{"formula": "trigonal GeSi₃C₃Sn", "sg": "P3m1", "case": "neutral carbon vacancy defect (next to 4 Si), 32 atoms per supercell", "xc": "DFT-PBE", "N(E) within ~0.4 eV of EF [states/eV per atom]": 0.166}
{"formula": "cubic titanium dioxide (TiO₂)", "sg": "Fd3̄m", "case": "neutral titanium vacancy defect, O-rich limit, 24-atom supercell", "xc": "MACE-MPA-0 (machine-learned potential)", "ΔEf [eV]": 6.71}
{"formula": "rhombohedral antimony selenide", "case": "neutral antimony-on-selenium antisite (6-fold site), Se-rich limit, 35-atom supercell", "xc": "PBE+D3(BJ)", "ΔEf [eV]": 1.99}
{"formula": "ZrTiSeS₂O₃", "case": "2D sheet", "xc": "HSEsol", "calculated electronic band gap [eV]": 1.41}
{"formula": "trigonal TaNb₂C₃", "sg": "P3̄m1", "case": "neutral niobium-on-tantalum antisite, 24 atoms per supercell", "xc": "PW91", "N(E) within ~0.4 eV of EF [states/eV per atom]": 0.354}
{"formula": "hexagonal ordered W₀.₅Mo₀.₅N", "sg": "P6₃/mmc", "case": "zirconium replacing tungsten, 1 of 8 replaced", "xc": "DFT (r2SCAN)", "remark": "doubtful: it includes the strain energy of another functional's geometry", "substitution energy E_sub [eV]": -2.93}
{"formula": "rhombohedral Y₃AlO₆", "sg": "R3", "case": "zinc replacing aluminum, 1 of 4 replaced", "xc": "DFT-PBEsol", "total magnetic moment per cell [μB]": 0.999, "maximum local spin moment [μB]": 0.112}
{"formula": "trigonal ordered TlAlPSb₀.₇₅As₀.₂₅", "sg": "P3m1", "xc": "PET-MAD-S 1.6 (machine-learned potential)", "max. Γ phonon freq. (computed cell) [cm-1]": 342.7}
{"formula": "MgAl", "sg": "R-3m", "xc": "MEAM (force field)", "volume per atom [Å3/atom]": 19.9}
{"formula": "trigonal Sr₃ZrTi₂O₉", "sg": "P3̄", "case": "niobium replacing titanium, 1 of 6 replaced", "xc": "DFT-PBEsol", "remark": "doubtful", "total magnetic moment per cell [μB]": 0.402, "maximum local spin moment [μB]": 0.039}
{"formula": "orthorhombic ordered Hf₀.₅Ti₀.₅GeSi", "sg": "F222", "case": "(110) surface plane, slab thickness = 8.7 Å", "xc": "DFT-PBEsol", "workfunction [eV]": 4.08}
{"formula": "monoclinic FeNiP₄", "sg": "P2/m", "case": "(110) surface plane, slab thickness = 7.5 Å", "xc": "DFT-PBEsol", "remark": "doubtful", "surface formation energy [J/m²]": 1.12}
{"formula": "orthorhombic Bi₂SO₅", "sg": "Aem2", "case": "neutral oxygen self-interstitial, 32-atom simulation cell, with respect to the elemental phases", "xc": "vdW-DF-cx", "remark": "doubtful: it includes the strain energy of another functional's geometry", "ΔEf [eV]": 0.80}
{"formula": "cubic HfCoSi", "sg": "F4̄3m", "case": "tungsten replacing hafnium, 1 of 8 replaced", "xc": "DFT-PBEsol", "remark": "doubtful", "N(E) within ~0.4 eV of EF [states/eV per atom]": 0.932}
{"formula": "CrB-type YGe", "sg": "Cmcm", "case": "(001) surface plane, slab thickness = 11.9 Å", "xc": "DFT-PBE", "surface formation energy [J/m²]": 1.05}
{"formula": "orthorhombic HfZr₂Ni₃Al₃", "sg": "Amm2", "case": "(010) surface plane, slab thickness = 11.8 Å", "xc": "DFT-PBEsol", "workfunction [eV]": 3.78}
{"formula": "rhombohedral ordered GaP₀.₂₅As₀.₇₅", "sg": "R3m", "case": "(112̄0) surface plane, slab thickness = 6.0 Å", "xc": "DFT-PBE", "CBM depth below vacuum [eV]": 4.72}
{"formula": "LiAuO", "sg": "I4/mmm", "case": "(100) surface, 4.6 Å film", "xc": "r²SCAN+SOC", "workfunction [eV]": 5.31}
{"formula": "KGdO2", "sg": "R-3m", "case": "(11-20) surface, 7.0 Å film", "xc": "DFT-PBEsol", "CBM depth below vacuum [eV]": 1.31}
{"formula": "monoclinic ordered InAl₀.₅Ga₂.₅NAs₃", "sg": "Cm", "xc": "DFT-PBE", "volume per atom [Å3/atom]": 21.4}
{"formula": "NiSi", "sg": "Pmmn", "case": "(010) surface, 14.6 Å film", "xc": "DFT (LDA)", "N(E) within ~0.2 eV of EF [states/eV per atom]": 0.324}
{"formula": "tetragonal ordered PbS₀.₇₅Se₀.₂₅", "sg": "P4/mmm", "case": "nitrogen replacing sulfur (site 1 of 2), 1 of 12 replaced", "xc": "LAK", "remark": "doubtful: it includes the strain energy of another functional's geometry", "substitution energy E_sub [eV]": 3.97}
{"formula": "orthorhombic TiMoCo₂Si₂", "sg": "Pmc2₁", "case": "(010) surface plane, slab thickness = 20.6 Å", "xc": "PET-OMat-S (machine-learned potential)", "surface formation energy [J/m²]": 2.66}
{"formula": "alpha-silicon nitride", "case": "carbon replacing nitrogen (site 2 of 4), 1 of 16 replaced", "xc": "PBE+D3(BJ)", "remark": "doubtful: it includes the strain energy of another functional's geometry", "substitution energy E_sub [eV]": 3.33}